compound & space group & theory & frequency of the lowest Γ-point optical mode (negative values denote imaginary frequencies) [cm^-1] & average κL at 300 K [W m⁻¹ K⁻¹] & in-plane (⊥ c) lattice thermal conductivity at 300 K [W m⁻¹ K⁻¹] & lattice thermal conductivity parallel to c (300 K) [W m⁻¹ K⁻¹] & lattice thermal conductivity (κxx + κyy + κzz)/3 at 300 K with one isotope per element [W m⁻¹ K⁻¹] \\
\hline
Al3PAs2 & P63mc & PET-OMAD-S+D3(BJ) (machine-learned potential) & 42.35 & 34.85 & 38.23 & 28.10 & 34.85 \\